crystal; symmetry; system; functional; remark; result
F-43m BAs with [Ge_B] = 2.3×10²¹ cm⁻³ (6.25% of B sites); -; regularly spaced neutral dopants, constrained to the pristine r2SCAN cell, no SO coupling; HSE06 on r2SCAN geometries; not checked against measurements; "ratio of free-electron concentration to dopant concentration 1; calculated undoped band-gap energy Eg0 1.825 eV"
amorphous In-Ga-O with In:Ga = 1:1; -; "O atom (bonded to 1 In and 2 Ga; 3.13 Å from the defect) at an O vacancy (charge 0; the missing O was bonded to 1 In and 2 Ga; nearest metals In at 1.5 Å, Ga at 1.8 Å, Ga at 2.5 Å, Ga at 3.0 Å and Ga at 3.6 Å)"; LAK on r2SCAN geometries; "such values missed their lab check; a learned potential made the glass"; ¹⁷O quadrupolar coupling constant C_Q 4.08 MHz
reaction Ru(dmpd)2* → Ru(dmpd)* + dmpd* on Ru(0001); -; dmpd: 2,4-dimethylpentadienyl; harmonic transition-state theory on RPBE//rev-vdW-DF2; "the path may rise further; only an estimate, as no saddle converged; the reactant is unbound in this method, so this means little"; "log10 of the forward rate constant in s⁻¹ at 200 °C 9.2; log10 of the forward rate constant in s⁻¹ at 300 °C 9.7; log10 of the forward rate constant in s⁻¹ at 400 °C 10.1"
clean β-Si3N4(10-10) slab; -; "surface N atom (bonded to 3 Si; 2.0 Å below the adsorbate-free surface's top heavy atom; N-Si 1.73 to 1.75 Å) beside intact adsorbed SiMe3(NMe2), surface coverage 0.76 nm⁻²"; PBEsol ΔSCF on r2SCAN+rVV10 geometries; "its lab check passed, but had no case like this; a bond of the surface opens"; "N 1s core-level binding energy (CLBE, from the surface's pre-adsorption vacuum level, aligned to one measured peak) 403.11 eV; N 1s relative binding energy (substrate line set to zero) -0.55 eV"
transfer of an H atom from adsorbed Mo((CH3)3CN)2(N(CH3)2)2 to the Mo(321) surface, giving Mo(CH3C(CH2)(CH3)N)((CH3)3CN)(N(CH3)2)2* + H*, with 16.2 B atoms per nm² already adsorbed; -; slab area 1.67 × 10⁻¹⁴ cm² per cell; r2SCAN+rVV10//rev-vdW-DF2; "the same calculation in rev-vdW-DF2 missed its lab check on clean surfaces' barriers; an adsorbed state may be short-lived; the barrier may be far too high, as the path may not begin at the reactant's lowest pose"; activation energy from the adsorbed reactant 1.40 eV
GaMe3 adsorbed on Ge(111), with one Cl on each top Ge atom; -; molecular adsorption, coverage 0.80 nm⁻²; r2SCAN+rVV10; -; shortest nonbonded distance from Ga of the adsorbed species to Cl of the substrate surface 3.70 Å
gas-phase protolysis ScCp2Cl + HCOOH → Sc(HCOO)CpCl + CpH; -; -; PBE0-D3(BJ)//ωB97X-D3(BJ); the same calculation in ωB97M-V missed its lab check on transition metals' reaction enthalpies; enthalpy of reaction at 298 K -34.4 kJ/mol
initially bare W(110), after adding 7.1 Cl per nm²; -; one impact of a neutral 25 eV Ar atom, incident along the normal, aimed at a point 0.1 Å from the highest atom, which is Cl, on a line that passes 0.08 Å from Cl 1.9 Å above the top and 1.30 Å from W 0.1 Å below the top, slab at 0 K, depths below the host's highest atom, negative above it; r2SCAN molecular dynamics; one trajectory, not a mean; "projectile KE after 78.7 fs 0.80 eV; projectile KE after 104.5 fs 1.64 eV; projectile KE after 125.9 fs 1.70 eV; projectile KE after 148.3 fs 1.69 eV; projectile KE after 170.6 fs 1.69 eV; projectile KE after 192.9 fs 1.69 eV"
monoclinic gallium oxide; -; molybdenum-on-gallium substitution, charge 0, spin 3/2, on the Ga site with 6 O at a mean 2.00 Å, about Cs symmetry, nucleus: O with 2 Ga at 1.82 Å and 1 Mo at 2.06 Å, 2.06 Å from the atom with the most spin; HSE; -; "isotropic ¹⁷O hyperfine constant A_iso 1.75 MHz; ¹⁷O anisotropic HFCC A_aniso (A∥ = A_iso + 2A_aniso) -1.76 MHz; CQ(¹⁷O) 6.06 MHz; quadrupolar asymmetry parameter ηQ 0.30; atomic spin population (Voronoi partitioning) 0.093 electrons; atomic s spin population ρs (PAW sphere) -0.001 electrons"
h-BN; P63/mmc; C on B's site next to N on B's site, at the measured lattice, charge -1, C1 symmetry, atom: the defect's N, with 2 N as neighbours; r²SCAN; the structure may be metastable in r2SCAN; "highest single-atom vibrational wavenumber with all other atoms frozen 746 cm-1; Einstein-oscillator wavenumber ν̃_E for one atom vibrating along its second-stiffest axis in an otherwise rigid lattice 676 cm-1; Einstein wavenumber along the softest principal axis (all other atoms fixed) 405 cm-1"
In-Ga-Zn oxide (amorphous, 1:3:6 metal atomic ratio); -; O atom (neighbours Zn at 1.87 Å (which has 4 O), Zn at 1.91 Å (4 O), Zn at 1.92 Å (4 O)), undefected host, quenched structure no. 7, broadening width 1 eV, energies corrected to reproduce the experimental peak in ZnO; r2SCAN with a full core hole; "such values missed their lab check; a learned potential made the glass"; "rising-edge energy at 0.25 Mb in the O K-edge absorption spectrum 531.56 eV; center of gravity of the O K-edge absorption from 528 to 548 eV 538.64 eV; 1st peak energy in O K-XANES (of 6 peaks) 533.4 eV; O K-edge absorption peak energy (2nd of 6 peaks) 536.2 eV; O K-edge absorption peak energy (3rd of 6 peaks) 537.9 eV; X-ray absorption peak energy Ep (O K edge, 4th of 6 peaks) 540.0 eV"
Hf(NH)Br3* → Hf(HBr)NBr2* on Hf/N-terminated HfN(100); -; -; rev-vdW-DF2; this method puts whole depositions too far uphill; ΔE_rxn (species adsorbed separately) 3.08 eV
In-Ga-Zn oxide (amorphous, 3:2:1 metal atomic ratio); -; "Ga atom (bonded to 4 O; to 5 O without the defect; 3.34 Å from the defect) at an O vacancy (charge 0; the missing O was bonded to 1 In, 1 Ga and 1 Zn; nearest metals Zn at 2.1 Å, In at 2.3 Å, Ga at 2.5 Å, Ga at 2.6 Å and Zn at 3.2 Å)"; r²SCAN; "such values missed their lab check; a learned potential made the glass"; "NQCC C_Q for Ga-71 -30.7 MHz; ηQ 0.72"
monoclinic ZrO2; P21/c; Nb on Zr's site next to Sr on Zr's site, charge 0, spin 1/2, about C1 symmetry, nucleus: Zr with 7 O at 2.03 to 2.25 Å, 3.12 Å from the atom with the most spin; PBEsol on HSE06 geometries; this charge is never the stable one; "quadrupole interaction constant eQV_zz/h for zirconium-91 -23.8 MHz; atomic spin population (Voronoi partitioning) -0.003 electrons"
aluminum nitride; -; germanium–calcium defect pair (Ge_Al–Ca_Al), charge -1, spin 1/2, about C1 symmetry, nucleus: Al with 4 N at 1.81 to 1.92 Å, 3.28 Å from the atom with the most spin; HSE; "this charge is never the stable one; the isotropic part lacks core polarization"; "smallest-magnitude principal value of the ²⁷Al hyperfine tensor 13.7 MHz; principal ²⁷Al hyperfine coupling of second-largest magnitude 14.1 MHz; ²⁷Al principal hyperfine constant Aii (largest in magnitude) 18.8 MHz"
F⁻-induced rupture of the Si–Si bond in the model SiGe cluster Si(OH)3-Si(SiH3)(GeH3)2 in water; -; 3 additional explicit water molecules, 1 M etchant, associative mechanism; ωB97M-V/C-PCM//B3LYP-D4; this method missed its lab check; "Gibbs free energy of the reactant complex relative to the separated reactants at 25 °C 4.8 kJ/mol; first transition-state free energy referenced to the reactants at infinite separation (silicon–fluorine bond formation, 25 °C) 42.1 kJ/mol; ΔG of the first intermediate (adduct) vs. separated reactants at 25 °C 22.7 kJ/mol; Gibbs free energy ΔG at 25 °C of the second transition state, in which the Si–Si bond breaks, referenced to infinitely separated reactants 24.1 kJ/mol; ΔG of the second intermediate vs. separated reactants (bond broken, new group bound to the center, 25 °C) -18.6 kJ/mol; ΔG‡ for H transfer via TS3 measured from the separated reactants at 25 °C 9.6 kJ/mol"
the reaction Cu(acac)2(g) + 3/2 [AlI3]2(g) + 5/2 H2(g) → CuAl(s) + 2 Al(acac)I2(g) + 5 HI(g); -; acac: acetylacetonate; rev-vdW-DF2; this method missed its lab check, putting depositions too far uphill; "ΔE_elec of reaction 0.18 eV; Gibbs free energy change at 200 °C for gaseous reactants and products each at 1 bar -1.36 eV; Gibbs free energy change at 300 °C for gaseous reactants and products each at 1 bar -1.64 eV; Gibbs free energy change at 400 °C for gaseous reactants and products each at 1 bar -1.92 eV"
amorphous SiO2 with 4.1 OH per nm²; -; "band of the bend of OH bonded to Hf (mixed with the torsion of OH bonded to Si; one mode per cell) at the reacting site before the step O-H* + O-Hf(OH)3* → (O)2Hf(OH)2* + H2O (earlier: HfCl4 binds at O-H and loses Cl as HCl, then H2O replaces the grafted group's Cl with OH, releasing HCl (three times)), 1.5 nm² cell"; GGA-PBEsol; "not checked against measurements; one small patch, and a learned potential made the glass; less sure, as it couples to atoms that were held"; per-cell infrared absorption intensity for light polarized normal to the surface 1.4 km/mol
the aqueous cleavage of the Si-C bond of SiF3-CH2CH2SiH3 (a cluster model of SiC or SiCO) by F⁻; -; 3 further explicit waters, etchant at 1 mol/L, associative path; r2SCAN-D4/SMD//B3LYP-D4; "this method missed its lab check; the change with temperature is unreliable"; decadic logarithm of the Eyring–Polanyi rate per bond in s⁻¹ at 80 °C with etchant at 1 mol dm⁻³ -4.3
SiH2I2 + SiH(CH3)3 → SiH3I + SiI(CH3)3 (gas-phase ligand exchange); -; -; ωB97M-V//ωB97X-D3(BJ); "not checked against measurements; part of the path wasn't followed, so the barrier may be higher"; ΔH‡(298 K) relative to separated reactants on the singlet surface 132.9 kJ/mol
Zr(NEtMe)4 adsorbed on fluorinated bixbyite Y2O3(111), with 3.1 bridging F per nm²; -; molecular adsorption, coverage 0.52 nm⁻²; RPBE-D3//r2SCAN+rVV10; not checked against measurements; ΔE_ads (negative means binding) -1.86 eV
interstitial H near the interface of amorphous La2O3 on amorphous HfO2; -; 5.3 Å into the amorphous La2O3 from interface 2, bonded to 1 La + 1 O at charge +1, bonded to 3 La at charge -1, Fermi level at the VBM of amorphous La2O3, against H2 molecules; HSE; "one site in one model; not checked against measurements"; formation energy (q = +1) -3.10 eV
amorphous Ga-Zn-O with Ga:Zn = 5:1; -; "Ga atom (bonded to 4 O and 1 H; to 4 O without the defect; 1.76 Å from the defect) at interstitial H (charge -1; as H on metal; nearest metals Zn at 1.6 Å, Ga at 1.8 Å, Ga at 2.7 Å, Ga at 2.8 Å and Ga at 2.8 Å)"; LAK on r2SCAN geometries; "such values missed their lab check; a learned potential made the glass; usually not the lowest form at this charge"; NQCC C_Q for Ga-71 15.3 MHz
2H-tungsten diselenide; -; tungsten vacancy, total spin moment of 3 μB in the -1 charge state and 2 μB in the -2 charge state; HISS; "the spin is unsure; a lower electronic state was found; an unsure charge correction; such values missed their lab check"; "reorganization energy in charge state -1, from the optimized geometry of charge state -2 0.15 eV; Huang–Rhys factor in charge state -1, starting from the geometry of charge state -2 12; 1D effective phonon energy ħΩ, charge -1, -1/-2 CCD 13 meV; reorganization energy in charge state -2, from the optimized geometry of charge state -1 0.19 eV; Huang–Rhys factor in charge state -2, starting from the geometry of charge state -1 14; 1D effective phonon energy ħΩ, charge -2, -1/-2 CCD 14 meV"